At the PBEsol level, Zr at the Σ3 (112)[1-10] symmetric tilt grain boundary in bcc W (one solute atom per 0.74 nm²) (remark: the same calculation in r2SCAN missed its lab check) shows a segregation energy from a substitutional site in bulk W (negative if bound) (most stable site) of -0.02 eV.